First-principles data

Calculations on ErBi2O4I (P4/mmm) with DFT-r2SCAN (remark: 4f levels left out) yield an energy above the convex hull of 0.0 meV atom⁻¹, a density of 8.82 g/cm^3 and a SOC-corrected formation energy of -2.020 eV atom⁻¹.